Computed values

crystal  case  theory  remark  ΔE_seg from a substitutional site in bulk NiSi2 (negative = attractive) [eV]
Mn substituting for Ni at the coincidence interface of Si-terminated NiSi2(111) with O-terminated α-quartz SiO2(0001)  substitutional at the most loosely packed Ni site, 0.88 nm² per solute, 7:4 supercell matching, rotation 19.1°, in-plane strain in SiO2 of 2.4% and 2.4%  DFT (r2SCAN)  not checked against measurements; an idealized interface, with no sites tried inside the SiO2; the partner has distorted  1.15